Calculated properties

MACE-MPA-0 (machine-learned potential) predicts that ZrFe₂Ga (No. 225) has a lowest zone-center optical phonon frequency (negative if imaginary) of 166.4 1/cm. DFT-PBEsol predicts that Cd6S5Se (C222) has a lowest zone-center optical phonon frequency (negative if imaginary) of 45.63 1/cm. PET-OMAD-S (machine-learned potential) gives Cu₂InGaSe₂Te₂ (No. 5) (under biaxial strain of +3% in the (001) plane) a lowest zone-center optical phonon frequency (negative if imaginary) of 53.72 1/cm. rVV10 predicts that Zr2S3Te (Pm) has a lowest zone-center optical phonon frequency (negative if imaginary) of 68.37 1/cm. PET-OMAD-S+D3(BJ) (machine-learned potential) gives BiSbSe₂Te (No. 11) (pressure: 3 GPa) a lowest zone-center optical phonon frequency (negative if imaginary) of 41.74 1/cm. hybrid DFT (HSE06) predicts that Y₂Fe₂Ga (No. 71) (same cell size and shape as Y₂Ru₂Ga) has a lowest zone-center optical phonon frequency (negative if imaginary) of -36.83 1/cm. PET-OMat-S+D3(BJ) (machine-learned potential) gives hcp Ar (P63/mmc) (at 8 GPa) a lowest zone-center optical phonon frequency (negative if imaginary) of 80.91 1/cm. SevenNet-l3i5 (machine-learned potential) gives YScAu2Ge2 (P3m1) a lowest zone-center optical phonon frequency (negative if imaginary) of 62.36 1/cm. PET-OMat-S+D3(BJ) (machine-learned potential) predicts that YLiSe2 (P-3m1) has a lowest zone-center optical phonon frequency (negative if imaginary) of 125.2 1/cm, a κ_l,avg (300 K) of 2.968 W/(m K), a basal-plane (⊥ c) lattice thermal conductivity at T = 300 K of 3.555 W/(m K), a c-axis lattice thermal conductivity at 300 K of 1.794 W/(m K) and an isotropic average of the lattice thermal conductivity tensor at 300 K in the absence of isotopic disorder of 2.997 W/(m K). vdW-DF3-opt2 gives HgF (mercurous fluoride) (No. 139) a lowest zone-center optical phonon frequency (negative if imaginary) of 44.44 1/cm. PET-OMat-S (machine-learned potential) gives Ti2Ni (I4/mcm) (on the lattice of Hf2Ni) a lowest zone-center optical phonon frequency (negative if imaginary) of 45.03 1/cm. DFT-PBEsol predicts that InGa₅AlSb₇ (No. 160) has a lowest zone-center optical phonon frequency (negative if imaginary) of 23.66 1/cm. DFT (r2SCAN) predicts that Sc₄Co (No. 87) (+1% biaxial strain in (100), no Poisson relaxation) has a lowest zone-center optical phonon frequency (negative if imaginary) of 91.32 1/cm. DFT (r2SCAN) gives Zn₃TeS₂ (No. 24) (under biaxial strain of +2% in the (001) plane) a lowest zone-center optical phonon frequency (negative if imaginary) of 53.83 1/cm, a mean electronic dielectric constant ε_∞ of 8.423 and an orientationally averaged refractive index in the long-wavelength limit of 2.902. Measurements on SiO2 (amorphous) find an electronic permittivity of 2.15 (high-frequency dielectric constant). Measurements on SiO2 (phase not stated) find a refractive index of 1.55 (average index). DFT (r2SCAN) gives seifertite (silica) (No. 60) a lowest zone-center optical phonon frequency (negative if imaginary) of 356.4 1/cm, a mean electronic dielectric constant ε_∞ of 3.316 and an orientationally averaged refractive index in the long-wavelength limit of 1.821. DFT-PBEsol gives CdS (cadmium sulphide) (No. 160) (+2.25% biaxial strain in (0001), no Poisson relaxation) a lowest zone-center optical phonon frequency (negative if imaginary) of 31.57 1/cm. hybrid DFT (HSE06) gives Sc2AsTe (R-3m) a lowest zone-center optical phonon frequency (negative if imaginary) of 123.6 1/cm. MACE-MPA-0 (machine-learned potential) gives Ir4P4Te3S (R3) (+1.5% biaxial strain in the (0001) plane) a lowest zone-center optical phonon frequency (negative if imaginary) of 97.15 1/cm. DFT-PBEsol gives NaAgF₂ (No. 166) a lowest zone-center optical phonon frequency (negative if imaginary) of 91.35 1/cm, a mean electronic dielectric constant ε_∞ of 3.259, an orientationally averaged refractive index in the long-wavelength limit of 1.805 and a Δn (n_e − n_o) of -0.235. vdW-DF2 gives BaGeTeO₆ (No. 188) a lowest zone-center optical phonon frequency (negative if imaginary) of 54.13 1/cm. DFT (r2SCAN) predicts that VNb (No. 227) (same cell size and shape as TaNb) (remark: doubtful) has a lowest zone-center optical phonon frequency (negative if imaginary) of 141.3 1/cm. DFT (r2SCAN) predicts that Hf₃Pt₃Ge₂C (No. 119) (same cell size and shape as Ti₃Pt₃Ge₂C) has a lowest zone-center optical phonon frequency (negative if imaginary) of 47.75 1/cm. DFT-PBEsol gives Na2Hf2O5 (C2/m) a lowest zone-center optical phonon frequency (negative if imaginary) of 39.41 1/cm, a mean electronic dielectric constant ε_∞ of 3.077 and an orientationally averaged refractive index in the long-wavelength limit of 1.754. rVV10 predicts that Sb2Se2Te (R3m) (-2.4% uniaxial strain along [1-100]) has a lowest zone-center optical phonon frequency (negative if imaginary) of 43.70 1/cm.